Holes in Sr2OTe (space group P4/nmm) was studied in HSE06+SOC, where its thermoelectric power (TEP) at 600 K with doping of 1e+18 per cubic centimetre equals 627 uV/K, its thermoelectric power (TEP) at 600 K with doping of 1e+19 per cubic centimetre equals 429 uV/K, its thermoelectric power (TEP) at 600 K with doping of 1e+20 per cubic centimetre equals 234 uV/K and its thermoelectric power (TEP) at 600 K with doping of 1e+21 per cubic centimetre equals 82 uV/K. Electrons in K3ErV2O8 (space group P-3m1) was studied in HSE06, where its thermoelectric power (TEP) at 600 K with doping of 1e+18 per cubic centimetre equals -711 uV/K, its thermoelectric power (TEP) at 600 K with doping of 1e+19 per cubic centimetre equals -513 uV/K, its thermoelectric power (TEP) at 600 K with doping of 1e+20 per cubic centimetre equals -317 uV/K and its thermoelectric power (TEP) at 600 K with doping of 1e+21 per cubic centimetre equals -141 uV/K.